Simulation summary

With PBEsol, we obtain for FeNi3Si2 (Amm2) an average DOS within approximately ±0.4 eV of the Fermi level of 0.709 states/eV per atom and a mixing energy relative to Fe2Si and Ni2Si in the I4/mmm structure of 53.33 meV atom⁻¹.